formula & space group & system & method & remark & result \\
\hline
HfNb2Sn & P21/m & - & r²SCAN+D3(BJ)+SOC & - & theoretical band gap Eg 0.00 eV \\
In2Ga5PAs6 & R3m & neutral Vac_In (site 2 of 2), supercell size: 42 atoms, reference: pure elements & DFT (r2SCAN) & doubtful & formation energy E_f 2.86 eV \\
RbGaF3 & P-1 & - & HISS+SOC & - & theoretical min. direct gap 7.178 eV \\
Co3PtNi2 & P3m1 & - & WC & - & density of electronic states g(E) within roughly 0.2 eV on either side of the Fermi level 1.100 states/eV per atom; electron spin polarization in an energy window around EF -69.83 %; highest spin moment of any atom 1.818 μB \\